First-principles data

## GaAlN2, (11-20) film, about 8 Å thick, with Sc for the outermost Ga
GGA-PBEsol results
computed Eg: 2.3 eV